When an O atom (bonded to 2 In and 1 Ga at 1.84 to 2.19 Å) in amorphous InGaZnO4 of low density (4.75 g/cm³) (defect-free, quenched sample 4) is calculated with LAK on r2SCAN geometries (remark: such values missed their lab check; a learned potential made the glass), the quadrupole coupling C_Q of ¹⁷O is 4.77 MHz. When the reaction AlH(Cp)* → AlH* + (Cp)* on Al/Ir-terminated IrAl(110) is calculated with harmonic transition-state theory on RPBE//rev-vdW-DF2 (remark: only an estimate, as no saddle converged), the log10 of the forward rate constant in s⁻¹ (200 °C) is 5.9, the log10 of the forward rate constant in s⁻¹ (300 °C) is 7.3, the log10 of the forward rate constant in s⁻¹ (400 °C) is 8.2 and the log10 of the backward rate constant in s⁻¹ (300 °C, per site at unit coverages) is 6.7.